- Mn$_{2}$Fe$_{3}$Ni$_{5}$ (P2/m), neutral $\mathrm{Mn_{Ni}}$ (site 3 of 3), 30-atom supercell, referenced to the pure elements: r²SCAN (remark: doubtful: it includes the strain energy of another functional's geometry) E$_{f}$ 1.6 eV
- BaAs$_{2}$Te$_{2}$Se$_{6}$ (P$\bar{1}$), (110) surface, 4.3 Å thick film: HSEsol calculated E$_{g}$^dir 1.809 eV
- PtCu$_{3}$ (Pm$\bar{3}$m), neutral $\mathrm{O_{i}}$, 32-atom supercell: r²SCAN near-Fermi-level density of states (DOS, window half-width ≈ 0.4 eV) 0.382 states/eV per atom
- Ca$_{8}$RhAg$_{2}$ (C2/m), (100) surface, 8.7 Å thick film: HSE06 (remark: doubtful: it includes the strain energy of another functional's geometry) surface energy 0.6 J/m²